Formula	Space group	System	Method	Remark	Result
V5Cr	Cmmm	(1 0 0) face, thickness t = 6.2 Å	DFT-LDA	-	DOS within ~0.2 eV of EF 1.694 states/eV per atom
Ca2AgIn	Pmma	(1 1 0) face, thickness t = 9.1 Å	GGA-PBEsol	-	mean nearest-neighbour (NN) spacing 3.054 Å; slab thickness between the outermost nuclei 7.821 Å; smallest interatomic separation 2.928 Å
TiNbCo2Al10	I4/mmm	-	HSE06 hybrid DFT	doubtful: it includes the strain energy of another functional's geometry	ΔEf -0.4 eV/atom
V15Ru	Pm-3m	B_i^{0}, 32-atom supercell, Ru-rich conditions	r2SCAN meta-GGA	-	formation energy E_f 0.5 eV
MgLaPdSi2	I-4m2	H_i^{0}, 25 atoms/cell	HSE06 hybrid DFT	-	DOS within ~0.4 eV of EF 0.193 states/eV per atom
Zr3MoAl2N2	P3m1	(11-20) surface, 6.4 Å film	GGA-PBEsol	-	theoretical band gap 0.0 eV
CaCrF6	R-3	V_Ca^{0}, 32-atom cell, chemical potentials of the pure elements	r2SCAN+rVV10	doubtful: it includes the strain energy of another functional's geometry	formation energy E_f 11.6 eV
ordered HfSe1.2Te0.8	-	2D sheet	r2SCAN meta-GGA	-	theoretical largest eigenvalue gap in the neighborhood of the Fermi level 0.282 eV; theoretical occupied-unoccupied gap 0.282 eV
CaIr4Zn8	I4/mmm	Au_Ir, Au doping level: 6.25%	r2SCAN meta-GGA	-	unit cell dimension a 8.577 Å; c-axis lattice parameter 5.566 Å; avg. dopant–NN distance (10 neighbors) 2.696 Å; lattice volume change on a per-atom basis 0.575 %
Au2Al	Cmc21	(0 1 0) face, thickness t = 8.9 Å	r2SCAN meta-GGA	-	specific surface energy 1.2 J/m2
LaRu2Ga2B	P4/mmm	-	optB88-vdW	-	DOS within ~0.4 eV of EF 0.361 states/eV per atom
BaCa2Au2	I4/mmm	(1 0 0) face, thickness t = 9.6 Å	HSE06 hybrid DFT	-	work function 2.7 eV